First-principles data

* bare m-HfO2(001) surface, surface Hf atom (bonded to 6 O and H; 1.2 Å below the adsorbate-free surface's top heavy atom) beside intact adsorbed Si2H6, adsorbed at a surface density of 0.95 × 10¹⁴ per cm²: PBEsol ΔSCF on r2SCAN+rVV10 geometries (remark: its lab check passed, but had no case like this; the surface is metastable, as it has a lower form; at best metastable, as a reacted form is lower; a bond of the surface opens; less sure for a transition metal in a compound) core-level Hf 4f7/2 binding-energy shift (relative to the substrate's own line) 0.01 eV